When substitutional Nb on the Ti site (NbTi) in orthorhombic PdTiSi in #62 (1 in 8) is calculated with r2SCAN-L, the substitution energy E_sub is 0.44 eV. When tetragonal Ag2Pd9Mo in #123 is calculated with BLYP, the density of electronic states g(E) within roughly 0.4 eV on either side of the Fermi level is 1.000 states/eV per atom. We ran DFT (PBEsol) on a (11-20)-oriented surface of rhombohedral Ni3Pd2Co2 in #160 (6.4 Å film) and found that its surface energy is 2.18 J m-2. We ran DFT (PBEsol) on Y2ScGa2 in P4/mbm and found that its density of electronic states g(E) within roughly 0.4 eV on either side of the Fermi level is 1.032 states/eV per atom. We ran DFT-LDA on a (11-20)-oriented surface of rhombohedral NiCoFe2 in #160 (7.4 Å film) and found that its theoretical E_gap is 0.00 eV. We ran DFT (r2SCAN) on orthorhombic NbHfN2 in #57 and found that its cell parameter a is 6.113 Å, its b-axis length is 5.288 Å, its c-axis lattice parameter is 5.509 Å, its volumetric mass density is 11.17 g/cm^3, its average nearest-neighbor distance is 2.217 Å and its shortest interatomic contact is 2.205 Å. We ran DFT (r2SCAN) on substitutional Al on the Hg site (AlHg) in rhombohedral ZnHgCd2Te4 in #160 (1 in 4) and found that its cell parameter a is 4.565 Å, its c-axis lattice parameter is 44.65 Å, its average distance from the dopant site to its 4 nearest neighbors is 2.664 Å and its volumetric strain based on volume per atom is -0.038 %. When Y2HoCs3Se6 in C2/m is calculated with hybrid DFT (HSE06) (remark: doubtful: it includes the strain energy of another functional's geometry), the energy of mixing ΔE_mix (reference states: HoCsSe2 and YCsSe2, both in space group R-3m) is 4.165 meV per atom. When a (11-20)-oriented surface of hexagonal Nb2CP in #194 (6.5 Å film) is calculated with DFT (r2SCAN), the average nearest-neighbor distance is 2.232 Å, the film thickness (nucleus to nucleus) is 5.452 Å and the shortest interatomic contact is 2.130 Å. When trigonal Mg2Ba2AsPH2 in #157 is calculated with PET-MAD-S 1.6 (machine-learned potential), the transverse sound velocity v_t of the polycrystalline aggregate is 2.548 km s⁻¹ and the θ_D from elastic constants is 299.7 K. When monoclinic HgCdSn4Se2Te4 in #5 is calculated with PET-OMat-S (machine-learned potential), the highest zone-center phonon frequency of the computed cell is 125.5 cm-1 and the energy of mixing ΔE_mix (reference states: Sn2HgSeTe2 and Sn2CdSeTe2, both in space group Imm2) is 1.717 meV per atom. When the (100) surface of BaGa3Al in I4mm (9.1 Å film) is calculated with WC (remark: doubtful: it includes the strain energy of another functional's geometry), the surface energy is 0.81 J m-2. We ran hybrid DFT (HSE06) on a neutral vacant Cu site (Va_Cu) in tetragonal CuPdV3 in #107 (25-atom cell) and found that its density of electronic states g(E) within roughly 0.4 eV on either side of the Fermi level is 0.626 states/eV per atom. When trigonal K5RbP2 in #156 is calculated with DFT (PBEsol), the bulk elastic modulus is 15 GPa. We ran TM on As2Se3 in C2/m and found that its theoretical maximum gap around the Fermi energy is 0.742 eV and its theoretical occupied-unoccupied gap is 0.742 eV. As measured, As2Se3 (amorphous) has an optical gap of 1.8 eV (approximate). When hexagonal GaCrNbC in #186 is calculated with DFT (r2SCAN), the density of electronic states g(E) within roughly 0.4 eV on either side of the Fermi level is 0.625 states/eV per atom.